First-principles data

crystal & system & method & remark & mean Born effective charge of Nb along a [e] & mean Born effective charge of Nb along b [e] & mean Born effective charge of Nb along c [e] & mean Born effective charge of Ti along a [e] & mean Born effective charge of Ti along b [e] & mean Born effective charge of Ti along c [e] \\
\hline
Ti-site co-substituted BaTiO₃ perovskite (1 Mg + 2 Nb, 8-f.u. cell) & most stable configuration found, fully relaxed, monoclinic Cm, pseudocubic a ≤ b ≤ c & PBEsol on r²SCAN+rVV10 geometries & not checked against measurements & 7.86 & 6.72 & 6.72 & 6.00 & 6.05 & 6.05 \\